Simulation summary

With DFT (r2SCAN), we obtain for Bi2RuFeO6 in R3, #146 ((0001) biaxial strain, ε = +1%) a net magnetic moment μ of 0.49 μ_B/atom.
With rigid-ion Morse (force field), we obtain for Ba2ZrTiO6 in P4/mmm, #123 ((100) biaxial strain, ε = -0.5%) an E_strain of 0.762 meV per atom and a mean in-plane stress σ_∥ (positive = tensile) of -1.784 GPa.
Calculations on Al3GaO6 in R3, #146 with SevenNet-l3i5 (machine-learned potential) yield a volume of 9.1 Å³/atom.
Calculations on YCuCoP2 in I-4m2, #119 (uniaxial strain ∥ [001]: -4.5%) with DFT (PBE) yield a mean strain normal to the load axis of 1.550 %.
Calculations on Ge3Si3N8 in Imm2, #44 ((001) in-plane biaxial strain of +3%, no out-of-plane cell relaxation) with PBE+D3 yield a harmonic average of the effective mass of holes over crystal directions of 0.734 mₑ.
Calculations on Zn2InAlO5 in P63/mmc with DFT (r2SCAN) yield a calculated electronic band gap of 2.15 eV.
Calculations on Hf2S3Se in P3m1, #156 with PBE+D3(BJ) yield a volume of 22.5 Å³/atom.
In experiments on HfTe2 (P-3m1), a = 3.949, c = 6.651 Å (octahedral coordination). With DFT (PBEsol), we obtain for hafnium ditelluride in P-3m1, #164 a mass density of 8.387 g/cm^3, an average nearest-neighbor distance of 2.860 Å, an a of 3.872 Å, a unit-cell parameter c of 6.613 Å and a mean distance between the hafnium site and the 6 closest atoms of 2.860 Å.